Simulation summary

compound, space group, case, method, volume per atom [Å^3/atom]
Na2HOCl, P21/m, -, PBEsol, 15
Al3PAs2, I-4m2, +2% biaxial strain parallel to (001), PBEsol+D3, 22